Calculated properties

r2SCAN+rVV10 run on Si(100)-p(2×2) + 5.1 Cl/nm², adsorbed on the bare buckled-dimer surface, 1.18 nm² surface cell (remark: from a provisional projection) finished: mean Cl-Si ICOHP (added Cl bonded to 1 Si) = -7.19 eV, mean Cl-Si bond order ICOBI (added Cl bonded to 1 Si) = 0.91
transition-state theory on r2SCAN+rVV10 run on hydroxylated monoclinic ZrO2(-111), with 4.5 bridging OH per nm², reaction MoCl5 → MoCl4* + Cl* at a full inhibitor layer of trimethoxy(propyl)silane (bound by Si(nPr)(OMe)3 + H* → SiC5H13O2* + CH4O; 2.3 per nm²), 1.33 nm² cell, gas at 10 Pa (remark: not checked against measurements; a higher saddle may lie on the way; a surface atom is drawn up, over an unknown barrier; from a constrained structure, not a true saddle; other bonds change too; with estimated vibrations) finished: log10 of the net rate per site in s⁻¹, ignoring competing reactions (250 °C) = -23.5, log10 of the net rate per site in s⁻¹, ignoring competing reactions (400 °C) = -18.4, log10 of the net rate per site in s⁻¹, ignoring competing reactions (550 °C) = -15.1
ωB97M-V//ωB97X-D3(BJ) run on gas-phase dissociative ionization e⁻ + MoCl3(OEt) → MoCl3⁺ + OEt + 2 e⁻ (remark: not checked against measurements; a structure keeps a stray imaginary mode) finished: thermochemical threshold energy at 0 K = 12.30 eV
harmonic transition-state theory on RPBE//rev-vdW-DF2 run on elementary step CH3CNC* + * → CH2CNC* + H* on Ru(10-15) finished: log10 of the forward rate constant in s⁻¹ (200 °C) = 6.2, log10 of the forward rate constant in s⁻¹ (300 °C) = 7.3, log10 of the forward rate constant in s⁻¹ (400 °C) = 8.1, log10 of the backward rate constant in s⁻¹ (300 °C, per site at unit coverages) = 7.8